Formula, Symmetry, Functional, Result
Ge6SSe3Te2, P3m1, DFT-r2SCAN, lattice parameter a 3.990 Å; c 21.38 Å; D_calc 5.409 g/cm^3; ⟨dNN⟩ 2.673 Å
ZrCu4Al8, No. 139, DFT-PBEsol, bulk modulus B0 121 GPa
NbFeIrNi, Pmmm, DFT-PBEsol, distance from Ni to its farthest first-shell neighbor 2.652 Å
In4Ga2P3As3, No. 156, DFT-HSE06, ΔEf -0.36 eV per atom